DFT results

DD-RSH-CAM gives an In atom occupying a Zn lattice site (In_{Zn}) in cubic zinc selenide a d_min(In–Se), q = -1 of 2.72 Å and a magnitude of the In displacement from its lattice site for defect charge -1 of 1.37 Å.